First-principles data

Compound & Space group & System & Theory & Remark & Conduction-band effective mass [m_0] & lab value \\
\hline
LuOBiS2 & P4/nmm & - & r2SCAN+D3(BJ) & - & 0.17 & - \\
La3Li3Bi4 & No. 220 & - & EV93 & - & 0.38 & - \\
SrWO4 & P2/c & - & DFT (r2SCAN) & doubtful & 2.66 & - \\
TiGeO4 & I-4 & +0.75% biaxial strain in the (001) plane & BEEF-vdW & - & 2.66 & - \\
C8H6O4S2W & No. 2 & at a pressure of 2 GPa & HSE06+D3 & - & 2.76 & - \\
Mg2Cd3ZnS6 & No. 10 & - & DFT (r2SCAN) & - & 0.23 & - \\
Ba2HfS4 & No. 55 & - & GLLB-SC & - & 0.59 & - \\
FrRb2TaTe4 & No. 112 & ordered P222 structure with 33% unlike-atom pairs & DFT (PBEsol) & - & 0.77 & - \\
PSeF3 & No. 31 & at a pressure of 8 GPa & AK13 & - & 2.44 & - \\
C2H5N3O3 & No. 9 & at a pressure of 4 GPa & r2SCAN+D3(BJ) & doubtful & 2.30 & - \\
C12H12N2Te2 & No. 2 & at a pressure of 8 GPa & rVV10 & - & 0.56 & - \\
BaNiO2 & No. 63 & +0.8% (100) biaxial strain & DFT (r2SCAN) & doubtful & 1.51 & - \\
SnClI & No. 62 & - & DFT-LDA & - & 0.43 & - \\
cubic barium titanate & - & at a pressure of 8 GPa & DFT-LDA & - & 0.53 & BaTiO3 (P4mm): electron mass = 6.5 m_e (n-type) \\
CuAlO2 & Pna21 & - & vdW-DF-C09 & doubtful: the gap is so narrow that the bands may be inverted & 0.53 & - \\
scandium dioxide & No. 12 & +1.2% (001) biaxial strain & DFT (PBEsol) & - & 1.61 & - \\
C6H8B2Te4 & No. 2 & - & rVV10 & - & 1.22 & - \\
B7N3Sb2As2 & P1 & - & DFT (r2SCAN) & doubtful & 0.39 & - \\
La2TaNbO8 & C2 & -1.6% biaxial strain in the (100) plane & DFT (r2SCAN) & - & 3.08 & - \\
SrPbLa2CoTe2O12 & No. 146 & - & hybrid DFT (HSE06) & - & 0.72 & - \\
Cs3RhClF5 & No. 8 & - & hybrid DFT (HSE06) & doubtful & 3.16 & - \\
SnHBr3 & P63 & - & HSE06+D3(BJ) & - & 1.05 & - \\
GeH3F2NOS & No. 2 & at a pressure of 0.5 GPa & r2SCAN+D3(BJ) & doubtful & 0.81 & - \\
silica & No. 182 & -2.4% uniaxial deformation along [0001], cell otherwise fixed & DFT (PBEsol) & - & 0.57 & SiO2 (amorphous): electron mass = 0.5 m_e (film, tunnelling effective mass, thermally grown thin oxide, Fowler-Nordheim tunnelling) \\